Simulation summary

fluorinated α-Al2O3(0001), with 10.2 F per nm², ligand transfer F* + AlCl(CH3)2 → CH3* + AlFCl(CH3), which hands CH3 to a top Al atom (originally bonded to 2 O and 2 F), 1.37 nm² cell
functional: r2SCAN+rVV10
remark: the starting site has a lower form
Bader charge of the reacting F atom at the transition state: -0.93 e
Bader charge of the reacting C atom at the transition state: -0.78 e

F-covered Rh(111) (9.1 F atoms per nm² on the terrace), etch step *RhF + *F → RhF2(g) (the Rh is an adatom, and takes F from the terrace), 0.99 nm² cell
functional: r2SCAN+rVV10
remark: r2SCAN+rVV10's magnetism here may be an artefact
Bader charge of the reacting F atom at the transition state: -0.60 e

SiO₂ (amorphous, 4.1 surface F per nm²), reaction F* + SiMe3(NMe2) → NMe2* + SiMe3F (SiMe3(NMe2) = (dimethylamino)trimethylsilane), 1.45 nm² cell
functional: r2SCAN+rVV10
remark: one patch of a glass that a learned potential made; the slab has a lower form
Bader charge of the reacting F atom at the transition state: -0.90 e
Bader charge of the reacting N atom at the transition state: -1.52 e

F-covered Cu(111) (1.1 F atoms per nm² on the terrace), etch step *Cu + *F → CuF(g) (the Cu is an adatom, and takes F from the terrace), 0.88 nm² cell
functional: r2SCAN+rVV10
Bader charge of the reacting F atom at the transition state: -0.74 e

F-covered Mo(110) (0.9 F atoms per nm² on the terrace), etch step *MoOF + *F → MoOF2(g) (the Mo is an adatom, and takes F from the terrace), 1.12 nm² cell
functional: r2SCAN+rVV10
Bader charge of the reacting F atom at the transition state: -0.73 e

fluorinated β-Ga₂O₃(010) with 11.6 F/nm², ligand transfer F* + AlCl3 → Cl* + AlFCl2, which hands Cl to a top Ga atom (originally bonded to 3 F and 2 O), 1.37 nm² cell
functional: r2SCAN+rVV10
remark: the surface is metastable, as it has a lower form
Bader charge of the reacting F atom at the transition state: -0.83 e
Bader charge of the reacting Al atom at the transition state: 2.52 e
Bader charge of the reacting Cl atom at the transition state: -0.64 e